formula	symmetry	system	method	remark	result
HfTiSi4 (hafnium titanium silicide)	No. 38	substitutional Ga impurity at the Si site (site 3 of 4), 12.5% Ga	DFT (PBEsol)	-	electronic DOS in a window of about ±0.4 eV centered on the Fermi energy 0.248 states/eV per atom
α-TiCl3	No. 148	substitutional Cd impurity at the Ti site, 25% Cd	DFT (PBEsol)	doubtful	electronic DOS in a window of about ±0.4 eV centered on the Fermi energy 0.495 states/eV per atom; spin polarization near EF 70.44 %
GeSc2Se2Te2	No. 160	substitutional P impurity at the Se site (3-fold site), 1 in 8	rVV10	-	electronic DOS in a window of about ±0.4 eV centered on the Fermi energy 0.157 states/eV per atom
Ni-Al compound NiAl2	No. 164	substitutional Cd impurity at the Al site, 5.56% Cd	DFT-LDA	-	electronic DOS in a window of about ±0.4 eV centered on the Fermi energy 0.442 states/eV per atom
1T-TiSe2	P-3m1	neutral Se vacancy, 27-atom cell	r²SCAN+D3(BJ)-ATM	-	electronic DOS in a window of about ±0.4 eV centered on the Fermi energy 0.364 states/eV per atom
B2 IrAl	Pm-3m	-	LAK	doubtful	electronic DOS in a window of about ±0.4 eV centered on the Fermi energy 0.213 states/eV per atom
Ag-Ni-Al compound AgNiAl	No. 107	substitutional Zn impurity at the Ni site, 1 in 9	DFT (PBE)	-	electronic DOS in a window of about ±0.4 eV centered on the Fermi energy 0.383 states/eV per atom
TaWMo5P7 (tantalum tungsten molybdenum phosphide)	No. 156	neutral Mo-site vacancy (site 3 of 5), 42-atom cell	r2SCAN meta-GGA	-	electronic DOS in a window of about ±0.4 eV centered on the Fermi energy 0.388 states/eV per atom
PbGe7	P3m1	Al substituting for Ge (site 1 of 7), 1 in 28	DFT (PBEsol)	-	electronic DOS in a window of about ±0.4 eV centered on the Fermi energy 0.124 states/eV per atom
Ge3C	No. 186	neutral C self-interstitial, 32-atom cell	GFN1-xTB (tight binding)	-	electronic DOS in a window of about ±0.4 eV centered on the Fermi energy 0.282 states/eV per atom
cubic ZrN	-	substitutional W impurity at the Zr site, 1 in 16	vdW-DF-cx	doubtful	electronic DOS in a window of about ±0.4 eV centered on the Fermi energy 0.317 states/eV per atom
TiFeS2 (titanium iron sulfide)	No. 164	-	DFT (PBE)	-	electronic DOS in a window of about ±0.4 eV centered on the Fermi energy 0.776 states/eV per atom; spin polarization near EF -56.36 %; largest local spin magnetic moment μ_spin 2.497 Bohr magnetons